Simulation summary

r²SCAN run on Y3Si4 (Cmcm) finished: D_calc = 4.37 g/cm3, E_compound − E_competing phases = 43 meV per atom, cohesive energy (E_coh) = 5.19 eV/atom, density of states at the Fermi level = 0.29 per eV per atom
r2SCAN+rVV10 run on Y₃Pd₂Ag₃ (Cmcm) finished: D_calc = 7.82 g/cm3, E_compound − E_competing phases = 40 meV per atom, cohesive energy (E_coh) = 4.47 eV/atom, density of states at the Fermi level = 0.52 per eV per atom
r2SCAN+D4 run on ScSbSe₃ (R3m) finished: D_calc = 5.23 g/cm3, E_compound − E_competing phases = 43 meV per atom
r²SCAN run on MgCuSn (F-43m) finished: D_calc = 5.83 g/cm3, E_compound − E_competing phases = -34 meV per atom, cohesive energy (E_coh) = 3.13 eV/atom, density of states at the Fermi level = 0.32 per eV per atom